Calculated properties

[DD-RSH-CAM] AlAs, +1.5% biaxial (001) strain at constant perpendicular cell length: calculated direct gap E_g,dir = 2.529 eV; vs experimental value: unstrained AlAs (F-43m): smallest direct gap = 3.1 eV (0 K, at zone centre)
[DFT-PBEsol] orthorhombic Co4CuAgAl2 in Cmmm (remark: doubtful: it relaxed to a cell whose proportions differ from the given one's by over 8%): electronic density of states near the Fermi level (within about 0.4 eV) = 1.191 states/eV per atom, spin polarization P close to the Fermi level = -67.50 %, modulus of rigidity (Hill average) = 57.45 GPa, Young's modulus E in the Hill approximation = 154.8 GPa, max. Γ phonon freq. (computed cell) = 347.2 cm^-1, maximum local spin moment = 1.081 Bohr magnetons
[r2SCAN+rVV10] Si2Te3 in R-3m (remark: without LO-TO splitting): top zone-centre optical mode = 332 cm^-1
[DFT (LDA)] tetragonal ZnTiGa2 in P4/mmm, cell parameters taken from MgTiGa2: electronic density of states near the Fermi level (within about 0.2 eV) = 0.314 states/eV per atom, Fermi-surface average of v_F = 6.434 10⁵ m/s